compound & space group & system & functional & result \\
\hline
HgNiO$_{2}$ & R$\bar{3}$m & temperature: 300, mass of: Hg, mass: 23.0 & Boltzmann equation in r²SCAN+U, with Hg's mass set to 23 & average phonon linewidth-to-frequency ratio at room temperature from the r2SCAN+U Boltzmann transport equation with the mass of one element modified 1.20 %; interband tunnelling share of the lattice thermal conductivity at room temperature (Boltzmann equation, r²SCAN+U, modified mass for one element) 1.00 %; relative contribution of four-phonon processes to the scattering of heat-carrying modes at room temperature, from the r²SCAN+U Boltzmann transport equation with the atomic mass of one element modified 5.0 %; phonon MFP at 50% κ$_{L}$ accumulation at room temperature from the r2SCAN+U BTE with the atomic mass of one element modified 43.5 nm \\
Dy$_{2}$S$_{3}$ & R$\bar{3}$c & - & r²SCAN & formation energy from the elements -2.40 eV atom⁻¹ \\